First-principles data

Crystal & Symmetry & Case & Theory & Conduction-band effective mass [mₑ] \\
\hline
ordered InSe₀.₅S₀.₅ & P6₃mc & isolated sheet, 4 layers & HISS & 0.19 \\
ordered In₀.₈Al₀.₂P & I-4m2 & - & r2SCAN+D4 & 0.12 \\
double perovskite Ca₂AlTaO₆ & - & - & r2SCAN+rVV10 & 1.41 \\
LiCaCoH₆ & F-43m & - & GGA-PBEsol & 0.65 \\